Computed values

hexagonal V₃Al₃N₈ (space group P-6), neutral Va_N (next to 3 Al), pure-element reservoirs, 28-atom supercell by PET-OMAD-S (machine-learned potential) => E_f 2.19 eV